Q: What does HSE12s give for W_Mo in a sheet of Cu2MoSe4 (1/4 substitution)?
A: The CBM depth below vacuum is 4.29 eV.

Q: What does N12 give for CoNi2Zn (space group I4/mmm)?
A: The density of states N(E) averaged over approximately EF ± 0.4 eV is 1.163 states/eV per atom, the spin polarisation near the Fermi level is -52.90 % and the largest on-site spin moment is 1.324 μB.

Q: What does DFT-LDA give for a (11-20)-oriented surface of Cs2PbF6 (space group P-3m1, No. 164) (12.8-Å-thick slab)?
A: The CBM depth below vacuum is 4.80 eV.

Task: estimate the r²SCAN result for a (100)-oriented surface of W4Mo4Cr (space group Fmmm, No. 69) (8.8-Å-thick slab).
Answer: vacuum work function 4.77 eV